Calculated properties

At the r2SCAN level, BeAl2Si34C36 (space group Cm) shows a computed bandgap energy of 2.3 eV.
According to r2SCAN+U, CaNiO3 (space group Pnma) has a compression modulus of 142 GPa.
At the r2SCAN level, the (11-20) surface plane of Be3B2O3N2 (space group R3m) shows a γ_surf of 1.9 J m⁻².
At the r2SCAN level, MgTa2O6 (space group R3) shows a heat of formation of -3.1 eV atom⁻¹.
At the HSE06 without dispersion (on r2SCAN+rVV10's structures) level, CaP2O6N2H6 (space group P-3) (scheme: MBD-FI, parts: layers) shows a HSE06 exfoliation energy without dispersion correction of 84.6 meV Å⁻².
At the r2SCAN level, Cu3Cd2Ge (space group P4_132) shows a shear modulus of 39 GPa and a modulus of elasticity in tension of 104 GPa.
At the r2SCAN level, Y3Hf2N5 (space group P63/mmc) shows a shear modulus of 134 GPa and a modulus of elasticity in tension of 330 GPa.
At the G0W0 with spin-orbit coupling level, Mg3Si2Te6 (space group P-31c) shows a computed bandgap energy of 2.4 eV.
According to r2SCAN, the (100) surface plane of Ir3O6(O2) (space group P2_1/c) has a r²SCAN adsorption energy E_ads of molecularly adsorbed H2O of -0.25 eV.
At the r2SCAN level, WAl12 (space group Im-3) shows a ρ of 3.94 g cm⁻³, a signed distance to the hull of all other phases (positive above) of 17 meV per atom, an atomization energy per atom of 3.99 eV atom⁻¹ and a Fermi-level density of states of 0.27 per eV per atom. When it is measured, the density is 3.88 g/cm³ (cubic).
At the r2SCAN level, Ni2Sn (space group P4/nmm) shows a ρ of 9.20 g cm⁻³ and a Fermi-level density of states of 0.47 per eV per atom.
According to r2SCAN+rVV10, Al2SbAsO8 (space group P2) has a V/N of 9 Å3/atom.
At the r2SCAN level, SmPd6Ge4 (space group P-6m2) (remark: 4f moments left out) shows a net magnetization of 0.0 μ_B/atom.
At the HSE06 level, Cs2NaYH6 (space group Fm-3m) shows a computed minimum vertical gap between the valence and conduction bands of 4.00 eV and a computed SOC-corrected band gap of 3.93 eV.
At the r2SCAN level, SnGeO4 (space group I4_1md) shows a net magnetization of 0.0 μ_B/atom.
According to r2SCAN, Ca4As2Se (space group I-42d) has a ρ of 3.65 g cm⁻³, a signed distance to the hull of all other phases (positive above) of -5 meV per atom and an atomization energy per atom of 4.03 eV atom⁻¹.